- Ba5Sn2Bi5 (C2/m, no. 12): r2SCAN+rVV10 energy of formation -0.88 eV per atom
- Bi2MgSe4 (R-3m): GW (G0W0@r2SCAN) theoretical band gap 1.37 eV
- Ba2SrI6 (P-62m): r2SCAN+rVV10 nearest neighbours (Sr–I) 3.37 Å, nearest neighbours (Ba–I) 3.48 Å
- CrRh2Au (P4/mmm, no. 123): r2SCAN meta-GGA width of hyperbolic range 0.00 eV, mean interband ε2 from 800 to 2500 nm 66
- Mn4InGeC2 (P-6m2, no. 187): r2SCAN meta-GGA electrons per atom (filled shells, Ge 4s) 1.5, band centre from the Fermi level (filled shells, Ge 4s) -9.08 eV, electrons per atom (filled shells, Ge 4p) 2.9, band centre from the Fermi level (filled shells, Ge 4p) -3.80 eV, electrons per atom (filled shells, C 2p) 3.5, band centre from the Fermi level (filled shells, C 2p) -4.75 eV
- Ti4CrSi3 (I4/mcm, no. 140): r2SCAN meta-GGA states at the Fermi level 0.52 per eV per atom
- K2ZnO2 (Ibam, no. 72): r2SCAN meta-GGA elastic constant (C44) 6.5 GPa, elastic constant (C55) 9.3 GPa, elastic constant (C66) 19.9 GPa
- Y2Zn16Ga (R3m, no. 160): r2SCAN meta-GGA plasma frequency 4.31 eV, rms Fermi velocity 7.76 ×10⁵ m/s, resistivity times mean free path 21.8 ×10⁻¹⁶ Ω m², lowest plasma frequency 4.06 eV, highest plasma frequency 4.75 eV, resistivity times mean free path along best axis 18.9 ×10⁻¹⁶ Ω m²
- Rb5As2I2 (Cmce, no. 64): r2SCAN+rVV10 mean Bader basin volume (Rb) 30.8 Å³, mean Bader basin volume (As) 47.3 Å³, mean Bader basin volume (I) 59.3 Å³
- SrGaAtO6 (P-31c, no. 163): r2SCAN meta-GGA nearest neighbours (Ga–O) 1.99 Å, nearest neighbours (At–O) 2.00 Å, nearest neighbours (Sr–O) 2.55 Å
- RhIrZn6 (Pmm2, no. 25): r2SCAN meta-GGA states at the Fermi level 0.35 per eV per atom
- Sc4SiSeS2 (P2/m, no. 10): r2SCAN meta-GGA unscreened plasma energy of free electrons 4.19 eV, least unscreened plasma energy over polarisations 3.63 eV, lowest plasmon 18.53 eV, sunlight absorbed by an opaque piece 54 %, daylight through a 10 nm film 42 %, width of hyperbolic range 0.00 eV
- Sc2Mg3Al3 (Pm): r2SCAN meta-GGA unscreened plasma energy of free electrons 3.94 eV, least unscreened plasma energy over polarisations 3.36 eV, lowest plasmon 13.48 eV, plasmonic quality −ε1/ε2 at 633 nm 0.21, sunlight absorbed by an opaque piece 39 %, daylight through a 10 nm film 22 %
- BaYPt2P2 (P-3m1, no. 164): r2SCAN meta-GGA theoretical band gap with spin-orbit coupling 0.00 eV
- C15H13ClN2O2S (P-1): r2SCAN+rVV10 energy above hull 250 meV/atom, cohesive energy 5.01 eV/atom, density 1.55 g/cm³
- Sc6WBi2 (P-62m, no. 189): r2SCAN meta-GGA permittivity at 633 nm (ε1) -2.5, permittivity at 633 nm (ε2) 21